Simulation summary

| crystal | symmetry | theory | theoretical band gap [eV] |
|---|---|---|---|
| Ga2B6N5P3 | P3m1, no. 156 | Hartree-Fock | 7.25 |